Relaxed structures from a DFT study of SiHI2 adsorbed on Si-terminated NbSi2(10-12) precovered with 7.8 CH3O per nm²

They can include metastable forms and reference structures, such as a clean host or a free molecule. Learned potentials proposed many of the starting structures, and made any amorphous part.

A slab (C12H37I2Nb27O12Si61), relaxed in rev-vdW-DF2 with the first 45 atoms held:
151
Lattice="14.3393 0 0 -4.658 10.7008 0 0 0 27.5" pbc="T T F"
Si 10.837 1.617 6
Si 6.56 2.243 6.037
Si -0.275 5.184 6
Si 9.787 5.81 6.037
Si 2.952 8.751 6
Si -1.325 9.377 6.037
Si 13.782 0.504 6.487
Si 2.67 4.071 6.487
Si 5.897 7.638 6.487
Nb 8.364 0.541 6.881
Si 4.105 1.081 6.863
Nb 11.592 4.108 6.881
Si 7.332 4.648 6.863
Nb 0.479 7.674 6.881
Si 10.559 8.215 6.863
Nb 0.284 2.986 7.313
Nb 3.511 6.553 7.313
Nb 6.738 10.12 7.313
Nb 1.702 0.082 7.744
Nb 4.929 3.648 7.744
Nb 8.156 7.215 7.744
Si 9.119 3.031 7.763
Si -1.993 6.598 7.763
Si 1.234 10.165 7.763
Si 12.238 1.901 8.138
Si 1.126 5.468 8.138
Si 4.353 9.035 8.138
Si 6.803 2.023 8.588
Si 2.526 2.649 8.626
Si 10.03 5.59 8.588
Si 5.753 6.216 8.626
Si -1.082 9.157 8.588
Si 8.981 9.783 8.626
Si 9.748 0.911 9.076
Si -1.364 4.478 9.076
Si 1.863 8.045 9.076
Nb 4.331 0.947 9.47
Si 0.071 1.487 9.451
Nb 7.558 4.514 9.47
Si 3.298 5.054 9.451
Nb 10.785 8.081 9.47
Si 6.525 8.621 9.451
Nb 10.589 3.393 9.901
Nb -0.523 6.96 9.901
Nb 2.704 10.526 9.901
Nb 12.018 0.499 10.303
Si 5.098 3.434 10.326
Nb 0.907 4.068 10.309
Si 8.326 7.002 10.325
Nb 4.133 7.635 10.305
Si -2.785 10.568 10.324
Si 8.226 2.287 10.7
Si 11.452 5.855 10.698
Si 0.339 9.421 10.698
Si 2.726 2.449 11.245
Si 12.814 3.058 11.246
Si 5.952 6.013 11.236
Si 1.703 6.626 11.25
Si 9.18 9.58 11.235
Si 4.927 10.196 11.252
Si 5.726 1.355 11.729
Si 8.952 4.922 11.731
Si -2.161 8.488 11.728
Nb 0.3 1.404 11.978
Nb 3.527 4.972 11.99
Nb 6.751 8.54 11.982
Si 10.412 1.876 12.102
Si -0.697 5.445 12.103
Si 2.535 9.013 12.101
Nb 3.367 0.223 12.418
Nb 6.595 3.792 12.42
Nb 9.82 7.359 12.422
Si 12.083 0.334 12.943
Nb 7.967 0.836 12.884
Nb 11.193 4.391 12.875
Si 4.202 7.473 12.942
Nb 0.081 7.963 12.877
Si 0.956 3.901 12.956
Si 7.439 6.384 13.147
Si -3.665 9.951 13.146
Si 4.227 2.814 13.151
Si 8.877 3.161 13.477
Si -2.234 6.714 13.46
Si 0.989 10.28 13.456
Si 13.447 1.94 14.136
Si 2.299 5.514 14.14
Si 5.54 9.094 14.135
O 3.67 1.629 14.288
O 6.846 5.197 14.262
O 10.067 8.768 14.251
O 12.468 3.327 14.483
O 1.383 6.945 14.517
O 4.606 10.515 14.532
O 6.551 0.369 14.679
O 9.803 3.952 14.687
O -1.312 7.5 14.67
H 10.451 1.412 15.18
H 1.91 2.226 15.249
H 2.519 8.561 15.198
H 5.096 5.75 15.26
H 8.385 9.509 15.26
C 2.901 1.818 15.49
C 6.097 5.356 15.482
C 9.301 8.936 15.463
C 9.727 0.692 15.59
O -0.337 1.458 15.624
H -1.979 5.072 15.606
H 9.064 5.705 15.561
C 1.815 7.813 15.593
O 6.006 8.567 15.643
C -1.688 4.024 15.744
O 2.755 5 15.661
H -1.941 9.226 15.66
H 9.028 7.941 15.836
H 6.043 1.956 15.923
H 5.994 4.36 15.938
C 9.376 4.692 15.852
C -1.775 8.157 15.868
H 2.773 0.835 15.965
C 6.156 0.861 15.963
H 8.86 1.232 15.99
H -0.633 3.988 16.044
H 0.929 8.311 16.007
H 3.441 2.5 16.162
H 6.643 6.026 16.16
H -2.708 7.694 16.214
H 9.923 9.445 16.211
H 5.201 0.405 16.264
H 8.537 4.17 16.335
H 10.205 0.112 16.39
H 2.312 7.236 16.382
H 12.025 3.575 16.523
H 10.213 4.761 16.557
H 6.926 0.594 16.701
H 0.981 5.472 16.714
H -1.022 8.027 16.655
H 12.254 1.222 16.776
C 1.89 4.856 16.794
H 4.784 7.361 16.821
C 5.179 8.389 16.795
H 4.324 9.085 16.805
C 13.349 1.274 16.884
H 1.587 3.802 16.9
H 13.702 0.333 17.329
H -0.739 2.101 17.565
H 2.442 5.154 17.698
H 5.799 8.552 17.689
I 8.494 6.889 18.743
I -1.889 5.796 18.939
Si -3.444 7.925 19.078
H 10.801 7.853 20.598

A slab (C12H37I2Nb27O12Si61), relaxed in rev-vdW-DF2 with the first 45 atoms held:
151
Lattice="14.3393 0 0 -4.658 10.7008 0 0 0 27.5" pbc="T T F"
Si 10.837 1.617 6
Si 6.56 2.243 6.037
Si -0.275 5.184 6
Si 9.787 5.81 6.037
Si 2.952 8.751 6
Si -1.325 9.377 6.037
Si 13.782 0.504 6.487
Si 2.67 4.071 6.487
Si 5.897 7.638 6.487
Nb 8.364 0.541 6.881
Si 4.105 1.081 6.863
Nb 11.592 4.108 6.881
Si 7.332 4.648 6.863
Nb 0.479 7.674 6.881
Si 10.559 8.215 6.863
Nb 0.284 2.986 7.313
Nb 3.511 6.553 7.313
Nb 6.738 10.12 7.313
Nb 1.702 0.082 7.744
Nb 4.929 3.648 7.744
Nb 8.156 7.215 7.744
Si 9.119 3.031 7.763
Si -1.993 6.598 7.763
Si 1.234 10.165 7.763
Si 12.238 1.901 8.138
Si 1.126 5.468 8.138
Si 4.353 9.035 8.138
Si 6.803 2.023 8.588
Si 2.526 2.649 8.626
Si 10.03 5.59 8.588
Si 5.753 6.216 8.626
Si -1.082 9.157 8.588
Si 8.981 9.783 8.626
Si 9.748 0.911 9.076
Si -1.364 4.478 9.076
Si 1.863 8.045 9.076
Nb 4.331 0.947 9.47
Si 0.071 1.487 9.451
Nb 7.558 4.514 9.47
Si 3.298 5.054 9.451
Nb 10.785 8.081 9.47
Si 6.525 8.621 9.451
Nb 10.589 3.393 9.901
Nb -0.523 6.96 9.901
Nb 2.704 10.526 9.901
Nb 12.019 0.5 10.306
Si 5.099 3.435 10.325
Nb 0.907 4.067 10.305
Si 8.326 7.002 10.324
Nb 4.133 7.635 10.305
Si -2.787 10.568 10.324
Si 8.224 2.288 10.697
Si 11.451 5.853 10.699
Si 0.339 9.419 10.698
Si 2.727 2.45 11.243
Si 5.956 6.015 11.238
Si 1.703 6.627 11.249
Si 9.18 9.581 11.242
Si 4.928 10.196 11.249
Si 12.815 3.059 11.25
Si 5.723 1.356 11.725
Si 8.951 4.922 11.729
Si -2.159 8.486 11.729
Nb 0.301 1.404 11.988
Nb 3.53 4.973 11.985
Nb 6.752 8.541 11.985
Si 10.411 1.879 12.099
Si -0.695 5.442 12.1
Si 2.534 9.008 12.098
Nb 3.365 0.224 12.416
Nb 6.595 3.793 12.422
Nb 9.822 7.357 12.417
Si 12.08 0.344 12.944
Nb 7.962 0.832 12.876
Si 0.977 3.908 12.94
Nb 11.193 4.394 12.88
Si 4.21 7.479 12.943
Nb 0.08 7.96 12.879
Si -3.659 9.948 13.15
Si 4.227 2.815 13.154
Si 7.448 6.385 13.153
Si 0.984 10.275 13.447
Si 8.873 3.152 13.467
Si -2.24 6.711 13.459
Si 13.43 1.948 14.14
Si 2.318 5.524 14.135
Si 5.543 9.119 14.135
O 3.655 1.629 14.282
O 6.863 5.197 14.26
O 10.116 8.758 14.274
O 12.503 3.372 14.528
O 1.379 6.938 14.534
O 4.591 10.526 14.523
O 6.548 0.359 14.656
O 9.8 3.932 14.672
O -1.337 7.498 14.683
H 10.439 1.407 15.202
H -0.658 4.973 15.182
H 2.539 8.562 15.159
H 8.34 9.327 15.225
H 1.909 2.235 15.26
H 5.116 5.743 15.276
C 2.894 1.806 15.49
C 6.124 5.363 15.493
C 9.33 8.921 15.472
C 9.68 0.712 15.591
C -1.378 4.247 15.59
O 2.797 4.995 15.639
C 1.846 7.821 15.585
O 6.017 8.607 15.64
O -0.453 1.426 15.659
H 9.209 5.631 15.735
H 2.751 0.813 15.941
C 6.165 0.85 15.949
H 8.807 1.276 15.943
H 6.09 1.947 15.927
C 9.383 4.559 15.904
H 9.202 7.934 15.935
H -1.881 9.099 15.896
H 6.047 4.376 15.971
H 12.09 4.775 15.997
C -1.75 8.007 15.957
H 0.975 8.331 16.014
H 6.672 6.053 16.149
H 5.196 0.419 16.243
H 3.452 2.459 16.176
H 9.859 9.595 16.161
H 8.467 4.083 16.282
H -2.698 7.541 16.263
H 10.105 0.138 16.422
H -0.891 3.668 16.384
H 2.368 7.254 16.365
H 6.926 0.557 16.685
H 10.174 4.425 16.654
H -0.978 7.767 16.703
H 4.271 9.04 16.743
H 12.602 0.208 16.764
C 13.022 1.226 16.782
H 12.187 1.945 16.8
C 2.011 4.843 16.822
H 1.14 5.519 16.835
C 5.195 8.442 16.802
H 1.64 3.808 16.897
H 4.927 7.381 16.924
H 13.616 1.347 17.7
H 2.652 5.058 17.69
H 5.777 8.747 17.684
I 8.335 6.835 18.75
I 7.014 2.971 18.878
Si 6.143 5.429 19.177
H 6.35 5.412 20.688

A slab (C12H37I2Nb27O12Si61), relaxed in rev-vdW-DF2 with the first 45 atoms held:
151
Lattice="14.3393 0 0 -4.658 10.7008 0 0 0 27.5" pbc="T T F"
Si 10.837 1.617 6
Si 6.56 2.243 6.037
Si -0.275 5.184 6
Si 9.787 5.81 6.037
Si 2.952 8.751 6
Si -1.325 9.377 6.037
Si 13.782 0.504 6.487
Si 2.67 4.071 6.487
Si 5.897 7.638 6.487
Nb 8.364 0.541 6.881
Si 4.105 1.081 6.863
Nb 11.592 4.108 6.881
Si 7.332 4.648 6.863
Nb 0.479 7.674 6.881
Si 10.559 8.215 6.863
Nb 0.284 2.986 7.313
Nb 3.511 6.553 7.313
Nb 6.738 10.12 7.313
Nb 1.702 0.082 7.744
Nb 4.929 3.648 7.744
Nb 8.156 7.215 7.744
Si 9.119 3.031 7.763
Si -1.993 6.598 7.763
Si 1.234 10.165 7.763
Si 12.238 1.901 8.138
Si 1.126 5.468 8.138
Si 4.353 9.035 8.138
Si 6.803 2.023 8.588
Si 2.526 2.649 8.626
Si 10.03 5.59 8.588
Si 5.753 6.216 8.626
Si -1.082 9.157 8.588
Si 8.981 9.783 8.626
Si 9.748 0.911 9.076
Si -1.364 4.478 9.076
Si 1.863 8.045 9.076
Nb 4.331 0.947 9.47
Si 0.071 1.487 9.451
Nb 7.558 4.514 9.47
Si 3.298 5.054 9.451
Nb 10.785 8.081 9.47
Si 6.525 8.621 9.451
Nb 10.589 3.393 9.901
Nb -0.523 6.96 9.901
Nb 2.704 10.526 9.901
Nb 12.017 0.502 10.305
Si 5.099 3.433 10.325
Nb 0.906 4.066 10.301
Si 8.325 7.001 10.325
Nb 4.135 7.636 10.308
Si -2.787 10.569 10.323
Si 8.225 2.287 10.701
Si 11.453 5.854 10.7
Si 0.34 9.421 10.698
Si 2.726 2.448 11.242
Si 5.953 6.016 11.242
Si 1.705 6.623 11.247
Si 9.178 9.578 11.229
Si 12.811 3.062 11.25
Si 4.928 10.195 11.253
Si 5.724 1.352 11.731
Si 8.954 4.922 11.73
Si -2.161 8.488 11.728
Nb 0.296 1.407 11.981
Nb 3.53 4.969 11.983
Nb 6.753 8.541 11.988
Si 10.42 1.88 12.104
Si -0.702 5.448 12.102
Si 2.532 9.012 12.104
Nb 3.364 0.224 12.417
Nb 6.595 3.79 12.418
Nb 9.82 7.36 12.422
Si 12.09 0.342 12.943
Nb 7.965 0.832 12.884
Si 0.963 3.898 12.932
Nb 11.196 4.403 12.886
Nb 0.084 7.957 12.873
Si 4.19 7.467 12.951
Si 7.449 6.382 13.15
Si -3.683 9.952 13.14
Si 4.227 2.814 13.151
Si 8.875 3.152 13.463
Si -2.236 6.732 13.477
Si 0.985 10.277 13.461
Si 13.427 1.97 14.134
Si 2.314 5.484 14.139
Si 5.526 9.087 14.134
O 10.045 8.77 14.246
O 3.656 1.625 14.271
O 6.88 5.195 14.283
O 12.492 3.383 14.523
O 1.398 6.906 14.512
O 4.599 10.511 14.531
O 6.543 0.365 14.684
O 9.785 3.939 14.684
O -1.288 7.549 14.657
H 10.452 1.403 15.179
H -0.66 4.983 15.182
H 5.111 5.777 15.236
H 1.897 2.173 15.262
H 2.109 8.68 15.348
H 8.326 9.242 15.33
H -2.095 9.366 15.31
C 2.9 1.787 15.489
C 6.102 5.37 15.479
C 9.357 8.905 15.503
C 9.716 0.692 15.586
O -0.434 1.44 15.638
C -1.394 4.271 15.586
O 2.789 4.938 15.637
C 1.77 7.689 15.679
C -1.713 8.423 15.726
O 5.996 8.571 15.653
H 9.232 5.576 15.846
H 5.959 1.937 15.918
H 5.974 4.38 15.941
C 9.387 4.49 15.945
H 2.81 0.804 15.971
C 6.131 0.85 15.972
H 8.847 1.239 15.973
H 12.08 4.819 15.972
H 9.339 7.913 15.98
H 9.903 9.61 16.145
H 3.435 2.479 16.154
H 6.636 6.045 16.163
H 2.59 7.199 16.216
H 5.21 0.342 16.293
H 8.453 4.015 16.282
H -2.477 7.921 16.333
H 10.183 0.119 16.396
H -0.929 3.701 16.399
H 0.909 7.779 16.353
H -0.843 8.636 16.36
H 6.922 0.63 16.703
H 10.177 4.299 16.685
H 4.239 9.031 16.729
H 12.716 0.237 16.849
C 13.097 1.27 16.805
H 12.236 1.958 16.82
C 1.968 4.796 16.808
H 1.082 5.446 16.789
C 5.157 8.427 16.801
H 1.632 3.752 16.902
H 4.865 7.371 16.922
H -0.616 1.454 17.689
H 2.572 5.054 17.69
H 5.724 8.738 17.692
I -1.283 6.289 18.841
I -2.451 10.235 18.779
Si -0.305 8.729 19.058
H -0.389 8.727 20.58

A slab (C12H37I2Nb27O12Si61), relaxed in rev-vdW-DF2 with the first 45 atoms held:
151
Lattice="14.3393 0 0 -4.658 10.7008 0 0 0 27.5" pbc="T T F"
Si 10.837 1.617 6
Si 6.56 2.243 6.037
Si -0.275 5.184 6
Si 9.787 5.81 6.037
Si 2.952 8.751 6
Si -1.325 9.377 6.037
Si 13.782 0.504 6.487
Si 2.67 4.071 6.487
Si 5.897 7.638 6.487
Nb 8.364 0.541 6.881
Si 4.105 1.081 6.863
Nb 11.592 4.108 6.881
Si 7.332 4.648 6.863
Nb 0.479 7.674 6.881
Si 10.559 8.215 6.863
Nb 0.284 2.986 7.313
Nb 3.511 6.553 7.313
Nb 6.738 10.12 7.313
Nb 1.702 0.082 7.744
Nb 4.929 3.648 7.744
Nb 8.156 7.215 7.744
Si 9.119 3.031 7.763
Si -1.993 6.598 7.763
Si 1.234 10.165 7.763
Si 12.238 1.901 8.138
Si 1.126 5.468 8.138
Si 4.353 9.035 8.138
Si 6.803 2.023 8.588
Si 2.526 2.649 8.626
Si 10.03 5.59 8.588
Si 5.753 6.216 8.626
Si -1.082 9.157 8.588
Si 8.981 9.783 8.626
Si 9.748 0.911 9.076
Si -1.364 4.478 9.076
Si 1.863 8.045 9.076
Nb 4.331 0.947 9.47
Si 0.071 1.487 9.451
Nb 7.558 4.514 9.47
Si 3.298 5.054 9.451
Nb 10.785 8.081 9.47
Si 6.525 8.621 9.451
Nb 10.589 3.393 9.901
Nb -0.523 6.96 9.901
Nb 2.704 10.526 9.901
Nb 12.014 0.484 10.307
Si 5.09 3.442 10.314
Nb 0.895 4.074 10.298
Si 8.331 7.025 10.316
Nb 4.121 7.623 10.259
Si -2.799 10.566 10.316
Si 8.226 2.296 10.691
Si 11.457 5.852 10.72
Si 0.33 9.425 10.696
Si 2.713 2.452 11.234
Si 12.848 3.069 11.167
Si 5.927 5.984 11.198
Si 4.931 10.204 11.236
Si 1.714 6.651 11.261
Si 9.169 9.558 11.273
Si 5.739 1.358 11.706
Si 8.938 4.938 11.716
Si -2.159 8.486 11.737
Nb 0.312 1.408 12.004
Nb 3.507 4.969 11.989
Nb 6.707 8.518 11.979
Si 10.527 1.784 12.133
Si 2.553 9.005 12.103
Si -0.632 5.458 12.152
Nb 3.353 0.243 12.369
Nb 6.607 3.775 12.383
Nb 9.79 7.333 12.445
Si 4.322 7.558 12.848
Nb 7.988 0.839 12.891
Nb 11.226 4.369 12.899
Nb 0.094 7.98 12.886
Si 12.457 0.299 12.985
Si 1.131 3.904 12.981
Si 4.234 2.808 13.121
Si 7.399 6.36 13.108
Si -3.635 9.9 13.245
Si 8.96 3.16 13.362
Si 0.958 10.323 13.422
Si -2.24 6.714 13.487
Si -1.153 2.824 13.735
O 6.773 5.167 14.169
Si 2.685 5.927 14.238
Si 5.916 9.361 14.257
O 3.791 1.834 14.465
O 1.58 7.258 14.531
O 4.65 10.54 14.547
O 6.544 0.438 14.624
O 1.433 4.707 14.722
O -1.259 7.489 14.674
O 7.295 10.463 14.752
O -3.66 9.678 14.919
O -0.676 2.413 15.324
H 2.792 8.786 15.279
H 10.334 1.473 15.361
Si 10.82 4.883 15.389
H -0.517 5.034 15.386
I 9.285 7.013 15.483
C 9.517 0.785 15.622
H 2.271 2.664 15.64
H 5.563 4.394 15.613
C 6.454 5.03 15.558
O 3.609 5.951 15.639
C 1.913 8.191 15.572
O 5.905 8.388 15.612
H 2.623 0 15.705
H 1.095 0.929 15.658
C 3.342 2.423 15.69
H 1.053 8.852 15.716
H 8.608 1.374 15.752
C 0.498 4.961 15.796
C -3.126 10.632 15.821
H 3.909 3.344 15.875
H 13.518 0.274 15.992
C 6.236 0.794 15.97
H 6.232 6.017 15.978
C -1.411 7.92 16.031
H 6.312 1.887 16.09
H 7.295 4.558 16.085
H -1.003 8.937 16.117
C 7.94 10.401 16.051
H 5.213 0.471 16.212
H 0.759 5.911 16.272
H -2.471 7.93 16.31
H 8.154 9.354 16.288
H 11.9 2.256 16.442
H 11.811 5.47 16.361
H 3.521 1.725 16.52
C 12.927 2.636 16.515
H 0.567 4.143 16.52
H 2.115 7.671 16.518
H 9.749 0.273 16.567
H 6.942 0.302 16.658
H -0.856 7.243 16.697
H 11.928 0.129 16.808
H -1.471 3.703 16.777
H -3.352 10.294 16.849
C 5.347 8.487 16.907
H 4.31 8.86 16.881
H 2.695 4.689 17.05
C 3.403 5.528 16.969
H -0.907 2.112 17.345
H 4.368 5.203 17.393
H 5.339 7.484 17.357
I 9.598 3.732 17.48
H 3.025 6.353 17.601
H 5.946 9.147 17.559

A slab (C12H37I2Nb27O12Si61), relaxed in rev-vdW-DF2 with the first 45 atoms held:
151
Lattice="14.3393 0 0 -4.658 10.7008 0 0 0 27.5" pbc="T T F"
Si 10.837 1.617 6
Si 6.56 2.243 6.037
Si -0.275 5.184 6
Si 9.787 5.81 6.037
Si 2.952 8.751 6
Si -1.325 9.377 6.037
Si 13.782 0.504 6.487
Si 2.67 4.071 6.487
Si 5.897 7.638 6.487
Nb 8.364 0.541 6.881
Si 4.105 1.081 6.863
Nb 11.592 4.108 6.881
Si 7.332 4.648 6.863
Nb 0.479 7.674 6.881
Si 10.559 8.215 6.863
Nb 0.284 2.986 7.313
Nb 3.511 6.553 7.313
Nb 6.738 10.12 7.313
Nb 1.702 0.082 7.744
Nb 4.929 3.648 7.744
Nb 8.156 7.215 7.744
Si 9.119 3.031 7.763
Si -1.993 6.598 7.763
Si 1.234 10.165 7.763
Si 12.238 1.901 8.138
Si 1.126 5.468 8.138
Si 4.353 9.035 8.138
Si 6.803 2.023 8.588
Si 2.526 2.649 8.626
Si 10.03 5.59 8.588
Si 5.753 6.216 8.626
Si -1.082 9.157 8.588
Si 8.981 9.783 8.626
Si 9.748 0.911 9.076
Si -1.364 4.478 9.076
Si 1.863 8.045 9.076
Nb 4.331 0.947 9.47
Si 0.071 1.487 9.451
Nb 7.558 4.514 9.47
Si 3.298 5.054 9.451
Nb 10.785 8.081 9.47
Si 6.525 8.621 9.451
Nb 10.589 3.393 9.901
Nb -0.523 6.96 9.901
Nb 2.704 10.526 9.901
Nb 12.018 0.499 10.302
Si 5.098 3.434 10.325
Nb 0.908 4.069 10.307
Si 8.326 7.003 10.323
Nb 4.132 7.636 10.305
Si -2.786 10.567 10.325
Si 8.226 2.287 10.699
Si 11.452 5.854 10.698
Si 0.34 9.42 10.701
Si 2.726 2.449 11.242
Si 12.817 3.056 11.247
Si 5.952 6.012 11.23
Si 9.18 9.582 11.243
Si 4.926 10.196 11.25
Si 1.701 6.628 11.253
Si 5.727 1.355 11.73
Si 8.951 4.921 11.728
Si -2.161 8.486 11.731
Nb 0.303 1.402 11.984
Nb 3.527 4.974 11.988
Nb 6.75 8.541 11.982
Si 10.412 1.88 12.101
Si -0.695 5.445 12.102
Si 2.534 9.014 12.104
Nb 3.368 0.223 12.417
Nb 6.593 3.793 12.422
Nb 9.818 7.357 12.418
Si 12.077 0.334 12.934
Nb 7.968 0.835 12.884
Si 0.967 3.902 12.947
Nb 11.196 4.391 12.874
Si 4.205 7.477 12.943
Nb 0.079 7.966 12.884
Si 4.222 2.815 13.15
Si 7.431 6.385 13.142
Si -3.658 9.947 13.152
Si 8.876 3.162 13.473
Si -2.243 6.709 13.462
Si 0.989 10.285 13.462
Si 13.427 1.925 14.138
Si 2.302 5.521 14.135
Si 5.542 9.106 14.135
O 6.82 5.202 14.247
O 3.653 1.628 14.283
O 10.115 8.758 14.274
O 12.513 3.35 14.512
O 1.371 6.942 14.534
O 4.604 10.517 14.523
O 6.556 0.372 14.683
O 9.82 3.972 14.656
O -1.347 7.504 14.681
H 10.452 1.412 15.188
H 1.884 2.215 15.232
H 2.564 8.537 15.178
H -0.94 5.086 15.262
H 5.099 5.704 15.315
H 9.029 5.783 15.343
H 8.352 9.294 15.267
C 2.872 1.802 15.477
C 6.121 5.344 15.498
C 9.36 8.92 15.494
C 9.709 0.705 15.587
O -0.444 1.383 15.64
C -1.41 4.167 15.641
C 1.831 7.825 15.587
O 6.022 8.578 15.639
C 9.385 4.821 15.74
O 2.772 5.003 15.653
H 2.736 0.81 15.934
C 6.158 0.916 15.948
H 6.011 2.004 15.856
H 8.842 1.26 15.962
H 6.075 4.35 15.967
C -1.743 7.943 15.989
H 9.28 7.939 15.981
H 0.962 8.371 15.976
H -1.888 9.035 15.981
H 6.674 6.034 16.149
H 3.407 2.471 16.165
H 9.888 9.622 16.153
H 5.221 0.445 16.279
H -0.681 3.624 16.252
H 8.596 4.317 16.313
H 12.057 4.403 16.261
H -2.676 7.446 16.292
H 10.161 0.137 16.408
H 10.241 4.997 16.404
H 2.301 7.253 16.397
H 6.945 0.714 16.689
H 1.027 5.472 16.744
H -0.956 7.674 16.709
C 13.058 1.237 16.798
H 12.202 1.927 16.796
C 1.937 4.854 16.803
C 5.215 8.405 16.807
H 4.35 9.088 16.821
H 12.674 0.206 16.854
H 1.63 3.802 16.911
H 4.842 7.37 16.855
H 13.666 1.437 17.693
H 2.512 5.146 17.695
H 5.842 8.597 17.691
I 8.672 6.641 18.784
I 9.81 2.69 18.859
Si 10.807 5.121 19.064
H 10.727 5.126 20.587

A slab (C12H37I2Nb27O12Si61), relaxed in rev-vdW-DF2 with the first 45 atoms held:
151
Lattice="14.3393 0 0 -4.658 10.7008 0 0 0 27.5" pbc="T T F"
Si 10.837 1.617 6
Si 6.56 2.243 6.037
Si -0.275 5.184 6
Si 9.787 5.81 6.037
Si 2.952 8.751 6
Si -1.325 9.377 6.037
Si 13.782 0.504 6.487
Si 2.67 4.071 6.487
Si 5.897 7.638 6.487
Nb 8.364 0.541 6.881
Si 4.105 1.081 6.863
Nb 11.592 4.108 6.881
Si 7.332 4.648 6.863
Nb 0.479 7.674 6.881
Si 10.559 8.215 6.863
Nb 0.284 2.986 7.313
Nb 3.511 6.553 7.313
Nb 6.738 10.12 7.313
Nb 1.702 0.082 7.744
Nb 4.929 3.648 7.744
Nb 8.156 7.215 7.744
Si 9.119 3.031 7.763
Si -1.993 6.598 7.763
Si 1.234 10.165 7.763
Si 12.238 1.901 8.138
Si 1.126 5.468 8.138
Si 4.353 9.035 8.138
Si 6.803 2.023 8.588
Si 2.526 2.649 8.626
Si 10.03 5.59 8.588
Si 5.753 6.216 8.626
Si -1.082 9.157 8.588
Si 8.981 9.783 8.626
Si 9.748 0.911 9.076
Si -1.364 4.478 9.076
Si 1.863 8.045 9.076
Nb 4.331 0.947 9.47
Si 0.071 1.487 9.451
Nb 7.558 4.514 9.47
Si 3.298 5.054 9.451
Nb 10.785 8.081 9.47
Si 6.525 8.621 9.451
Nb 10.589 3.393 9.901
Nb -0.523 6.96 9.901
Nb 2.704 10.526 9.901
Nb 12.005 0.477 10.277
Si 5.087 3.467 10.31
Nb 0.906 4.072 10.343
Si 8.287 7.017 10.317
Nb 4.125 7.646 10.281
Si -2.802 10.56 10.317
Si 8.195 2.292 10.701
Si 11.431 5.855 10.701
Si 0.325 9.433 10.694
Si 2.731 2.404 11.161
Si 12.844 3.12 11.242
Si 5.925 6.008 11.21
Si 9.188 9.592 11.25
Si 4.947 10.22 11.202
Si 1.71 6.623 11.264
Si 5.716 1.368 11.704
Si 8.926 4.923 11.746
Si -2.128 8.465 11.71
Nb 0.326 1.409 11.989
Nb 3.513 4.931 11.974
Nb 6.737 8.548 11.999
Si 10.386 1.918 12.127
Si -0.729 5.481 12.128
Si 2.599 8.891 12.118
Nb 9.808 7.349 12.347
Nb 3.372 0.202 12.359
Nb 6.544 3.79 12.427
Si 12.321 0.757 12.808
Nb 7.957 0.817 12.88
Nb 11.173 4.404 12.884
Si 4.397 7.261 12.896
Nb 0.095 7.957 12.907
Si 1.06 4.099 13.007
Si 4.19 2.734 13.068
Si 7.439 6.343 13.218
Si -3.591 9.886 13.272
Si 1.044 10.292 13.349
Si 8.828 3.15 13.508
Si -2.324 6.762 13.505
O 7.19 10.04 13.713
Si 4.616 9.462 13.764
Si -0.518 2.449 14.143
O 3.689 1.564 14.231
O 12.485 3.477 14.511
O 1.334 6.954 14.614
O 9.773 3.926 14.707
O -1.368 7.633 14.661
H 8.424 8.744 14.724
Si 1.931 5.368 14.84
O 7.95 6.309 14.839
C 7.909 9.694 14.905
O -3.506 9.925 14.966
H 8.647 10.471 15.113
Si 7.497 1.343 15.344
H 2.199 2.542 15.308
I 6.059 3.556 15.398
O 3.498 5.415 15.379
O 5.001 9.017 15.36
C 2.963 1.769 15.455
H 2.775 8.225 15.451
H 11.926 5.101 15.634
C 1.737 7.914 15.629
H 1.076 8.779 15.551
H 2.463 0.828 15.71
O -0.098 1.961 15.679
H 10.468 7.982 15.655
H 7.207 9.585 15.734
C 12.509 4.187 15.773
H 6.505 7.46 15.824
H -0.803 4.443 16.046
C 7.368 6.812 16.033
C -3.774 9.026 16.013
C 9.527 4.333 16.063
C -1.177 7.392 16.066
H 3.669 2.067 16.241
H 9.916 5.35 16.202
H -0.405 6.634 16.231
H 10.041 0.167 16.277
H 8.454 4.333 16.268
O 1.12 4.956 16.251
H 4.468 6.967 16.346
H 8.461 1.821 16.396
H 12.41 1.37 16.536
H -2.118 7.045 16.513
H -0.883 8.342 16.533
H 9.629 9.292 16.534
C 5.022 9.851 16.512
H 12.038 3.58 16.552
C 3.956 6.028 16.594
H 8.129 7.384 16.591
H 1.63 7.483 16.634
H 10.024 3.632 16.747
H 7.038 5.974 16.668
C 13.47 1.54 16.793
H -2.962 9.089 16.751
H 4.022 9.926 16.966
H 4.662 5.343 17.085
H 13.894 0.602 17.182
I 6.007 0.264 17.29
H 2.663 3.978 17.293
H 3.138 6.24 17.297
H 5.701 9.395 17.255
H 1.054 3.229 17.39
C 1.586 4.189 17.357
H -0.825 2.295 17.596
H 1.387 4.75 18.285
